LaRuSi (P4/nmm, No. 129); r2SCAN+rVV10; density: 6.98 g/cm³; energy above competing phases: -29 meV/atom; cohesive energy: 6.08 eV/atom; states at Fermi level: 0.73 per eV per atom
CaMn3B8O16 (P1, No. 1); r2SCAN+U; formation energy: -2.61 eV per atom
LuCo2B6 (Immm, No. 71); r2SCAN; magnetic moment: 0.00 μB per atom
VO (P63/mmc, No. 194); HSE06; formation energy: -2.45 eV per atom; vs expt.: VO (Fm-3m): formation enthalpy = -418 kJ/mol (298 K)
LiFeSi (P21/m, No. 11); r2SCAN; magnetic moment: 0.00 μB per atom
CsTlSn2Te6 (P1, No. 1); HSE06; computed band gap: 0.90 eV
Ba3SrSn2O8 (Amm2); r2SCAN; magnetic moment: 0.00 μB per atom
Sr2CoMnO5 (P4/mmm, No. 123); r2SCAN; volume: 12.5 Å³ per atom
NaCuFe2O4 (P21, No. 4); r2SCAN+rVV10; magnetic moment: 0.00 μB per atom
K2NaAlN2 (Ibam, No. 72); r2SCAN; computed band gap: 1.68 eV
Pb2FeNbO6 (Amm2); r2SCAN+U; formation energy: -2.04 eV per atom
CsRbPt (Pnma, No. 62); HISS; computed band gap by HISS: 2.34 eV; computed excess of the least direct gap over the band gap by HISS: 0.08 eV